Task: estimate the r²SCAN+rVV10 result for PdBaRa in P2_13, #198.
Answer: volume 41.9 Å³ per atom

Task: estimate the r²SCAN+rVV10 result for zinc telluride in P-3m1, #164.
Answer: net moment 0.00 μB per atom

Task: estimate the r²SCAN, averaged at 300 K result for ZnSiSbAs in Cc.
Answer: mean hole mass 0.26 mₑ

Q: What does r²SCAN, for the best-conducting or the mean polarisation give for ZnPdLu2 in Fm-3m, #225?
A: The energy of the lowest plasmon for the best-conducting or the mean polarisation is 11.91 eV.